r2SCAN+rVV10 gives the (113) surface of LaRhBi2 [P4/nmm] a γ$_{surf}$ of 0.90 J m-2. DFT (r2SCAN) gives a (110) slab of tetragonal Ho-Tl-Ga compound Ho$_5$Tl$_2$Ga [I4/mcm] a γ$_{surf}$ of 1.12 J m-2. DFT (r2SCAN) gives a (011) slab of orthorhombic lanthanum copper germanide (La$_2$CuGe$_6$) [Amm2] a γ$_{surf}$ of 0.79 J m-2. r2SCAN+rVV10 gives a (012) slab of triclinic silver bismuth telluride (Ag$_3$BiTe$_4$) [P$\bar{1}$] a γ$_{surf}$ of 0.44 J m-2. DFT (r2SCAN) predicts that a (010) slab of orthorhombic Ti-Mn-Al compound Ti$_6$Mn$_5$Al [Immm] has a γ$_{surf}$ of 1.72 J m-2. DFT (r2SCAN) predicts that a (011) slab of triclinic calcium manganese iridium oxide (Ca$_3$Mn$_2$Ir$_2$O$_{12}$) [P1] has a γ$_{surf}$ of 1.15 J m-2. DFT (r2SCAN) gives the (011) surface of Pd6P [P21/c] a γ$_{surf}$ of 1.48 J m-2. DFT (r2SCAN) predicts that a (110) slab of orthorhombic V-Mn-Ir compound V$_3$MnIr$_4$ [Cmmm] has a γ$_{surf}$ of 2.80 J m-2. r2SCAN+rVV10 gives a (01$\bar{1}$1) slab of trigonal cadmium bismuth arsenide (CdBiAs) [P3m1] a γ$_{surf}$ of 0.47 J m-2. DFT (r2SCAN) predicts that a (111) slab of cubic CoSi$_{26}$C$_{27}$ [F$\bar{4}$3m] has a γ$_{surf}$ of 3.16 J m-2. DFT (r2SCAN) predicts that a (001) slab of tetragonal K-Mg-Bi compound KMgBi [P4/nmm] has a γ$_{surf}$ of 0.14 J m-2. DFT (r2SCAN) predicts that the (110) surface of Nd2Ir2O7 [Fd-3m] has a γ$_{surf}$ of 1.49 J m-2.